Calculated properties

formula	system	theory	remark	indium-115 isotropic HFC constant [MHz]	anisotropic ¹¹⁵In hyperfine interaction constant b (A∥ = a + 2b) [MHz]
bixbyite In₂O₃	(Mo_In + Oᵢ) complex, charge 0, spin 1/2, on the In site with 6 O at a mean 2.19 Å, about C1 symmetry, nucleus: In with 6 O at 2.09 to 2.20 Å, 3.89 Å from the atom with the most spin	r²SCAN on HSE06 geometries	the isotropic part lacks core polarization	94.6	2.30